At the r2SCAN level, hexagonal In2 Ir1 Mg4 Ni1 (P-6m2) shows an absolute value of eQV_zz/h at the iridium nucleus of 27.8 MHz and a highest nuclear quadrupole resonance frequency of iridium of 13.9 MHz.
According to r2SCAN+U+rVV10 shifted to the HSE06 gap, Ni(CO3)(O2) (P1) has a threshold energy for direct absorption of 1 per micrometer of 3.41 eV, a computed energy difference ΔE (absorption onset minus band gap) of 0.07 eV, a threshold energy for direct absorption of 10 per micrometer of 3.43 eV, a linear absorption coefficient (direct transitions, 589 nm) of 0.00 per μm and an ideal solar cell efficiency η (thickness L = 0.5 μm, direct absorption) of 1.6 %.
At the r2SCAN level, monoclinic Ir1 O5 V1 (C2/c) shows an electric field gradient (EFG) V_zz at iridium nuclei of 16.8 ×10²¹ V/m², an asymmetry parameter of the electric field gradient at Ir of 0.62, an absolute value of eQV_zz/h at the iridium nucleus of 331 MHz and a highest nuclear quadrupole resonance frequency of iridium of 176 MHz.
According to r2SCAN, CaCuGeO4·H2O (P21/c) (at 600 K) has a heat-capacity-weighted anharmonic phonon linewidth as a percentage of frequency of 4.8.
At the HSE06 with spin–orbit coupling level, electrons as charge carriers in monoclinic Ba1 O10 Sc2 Si3 (P21/m) (remark: The electrons are so heavy that they may hop rather than move in bands, which the calculation assumes) shows a thermopower at 900 K for a doping level of 1e+18 cm⁻³ of -864 μV/K, a thermopower at 900 K for a doping level of 1e+19 cm⁻³ of -665 μV/K, a thermopower at 900 K for a doping level of 1e+20 cm⁻³ of -467 μV/K and a thermopower at 900 K for a doping level of 1e+21 cm⁻³ of -268 μV/K.
At the r2SCAN with HSE06 band edges level, Ho incorporated on the Ba sublattice in tetragonal Ba1 N2 Zr1 (P4/nmm) (growth conditions giving the lowest defect formation energy) (remark: further charges may be stable) shows a defect formation energy at mid-gap of 0.79 eV.
According to r2SCAN+rVV10, NH4F·NH3 (Pca21) has an rms displacement of F along the a axis at 298 K of 0.176 Å, a root mean square displacement (RMSD) of F along the crystallographic b axis at 298 K of 0.189 Å and a root-mean-square displacement of fluorine along the c axis at 298 K of 0.171 Å.
According to r2SCAN with spin–orbit coupling, hole transport in hexagonal Sn1 Y1 Zn1 (P63/mmc) (remark: The undoped crystal's own electrons and holes change the coefficient by 10 μV/K or more up to 10²¹ per cm³ at 300 K, up to 10²¹ at 600 K and up to 10²¹ at 900 K, and the second set's often at heavier doping and lower temperature too. Those values, of which some even have their sign reversed, hang on the overlap, and on giving electrons and holes the same relaxation time. r2SCAN can close a real gap. HSE06 gives these bands no gap) has a thermopower at 300 K for a doping level of 1e+21 cm⁻³ of -3 μV/K.
According to r2SCAN, trigonal Ga2 Mg1 Pt2 Sr1 (P-3m1) has an electric field gradient (EFG) V_zz at platinum nuclei of 14.7 ×10²¹ V/m² and an asymmetry parameter of the electric field gradient at Pt of 0.00.
At the HSE06 with spin–orbit coupling level, tetragonal S1 Sr5 Te4 (I4/mmm) shows an intrinsic carrier conc. (T = 900 K) of 8.1e+13 cm^-3.
According to r2SCAN with HSE06 band edges, Nb on Hf's site in Sr6CaHf(BO3)6 (R-3) (in the growth that favours it most) (remark: further charges may be stable) has a defect formation energy at mid-gap of 0.05 eV.
According to r2SCAN, monoclinic Ca1 Ni1 Y1 (C2/m) has an electric field gradient (EFG) V_zz at nickel nuclei of 1.92 ×10²¹ V/m², an asymmetry parameter of the electric field gradient at Ni of 0.05, an absolute value of eQV_zz/h at the nickel nucleus of 7.54 MHz and a highest nuclear quadrupole resonance frequency of nickel of 3.77 MHz.